Simulation summary

Li2Pt (space group P-3m1); r2SCAN meta-GGA; resistivity at 300 K of a square wire 8 nm wide in r2SCAN 5.1 μΩ cm
LaSn3Ti (space group P63/mmc, No. 194); r2SCAN meta-GGA; resistivity at 300 K of a square wire 8 nm wide in r2SCAN 96.1 μΩ cm
Pd2Hg (space group Immm); r2SCAN meta-GGA; resistivity at 300 K of a square wire 8 nm wide in r2SCAN 10.4 μΩ cm
HK4 (space group P-3m1, No. 164); r2SCAN meta-GGA; resistivity at 300 K of a square wire 8 nm wide in r2SCAN 24.3 μΩ cm
NaPb3 (space group Pm-3m, No. 221); r2SCAN meta-GGA; resistivity at 300 K of a square wire 8 nm wide in r2SCAN 38.5 μΩ cm
C15 ScAl2 (space group Fd-3m); r2SCAN meta-GGA; resistivity at 300 K of a square wire 8 nm wide in r2SCAN 32.1 μΩ cm
CsCl-type CuSc; r2SCAN meta-GGA; resistivity at 300 K of a square wire 8 nm wide in r2SCAN 30.2 μΩ cm
Ba2Cd (space group I4/mmm); r2SCAN meta-GGA; resistivity at 300 K of a square wire 8 nm wide in r2SCAN 50.2 μΩ cm
Al2LaSi2 (space group P-3m1, No. 164); r2SCAN meta-GGA; resistivity at 300 K of a square wire 8 nm wide in r2SCAN 26.6 μΩ cm
C2ScTa (space group I41/amd, No. 141); r2SCAN meta-GGA; resistivity at 300 K of a square wire 8 nm wide in r2SCAN 47.4 μΩ cm
Li2RhSi (space group F-43m, No. 216); r2SCAN meta-GGA; resistivity at 300 K of a square wire 8 nm wide in r2SCAN 21.8 μΩ cm
C3SZr5 (space group P63mc, No. 186); r2SCAN meta-GGA; resistivity at 300 K of a square wire 8 nm wide in r2SCAN 46.2 μΩ cm